{"compound": "Hf3Pd4In intermetallic", "space_group": "P4/mmm, #123", "method": "DFT-r2SCAN", "In quadrupolar coupling magnitude [MHz]": 8.44, "highest ν_NQR(In) [MHz]": 1.41}
{"compound": "CaNiSiN", "space_group": "P4/nmm, #129", "method": "DFT-r2SCAN", "Ni quadrupolar coupling magnitude [MHz]": 4.26, "highest ν_NQR(Ni) [MHz]": 2.13, "electric field gradient (EFG) Vzz at silicon nuclei [×10²¹ V/m²]": -6.28, "ηQ(Si)": 0.00, "electric field gradient (EFG) Vzz at nitrogen nuclei [×10²¹ V/m²]": -0.71, "ηQ(N)": 0.00}